DFT results

the gas-phase dissociative electron attachment e⁻ + AlBr2 → AlBr + Br⁻ by CCSD(T)//ωB97X-D3(BJ) (remark: not checked against measurements) → minimum energy thermochemically required for the reaction at 0 K -0.96 eV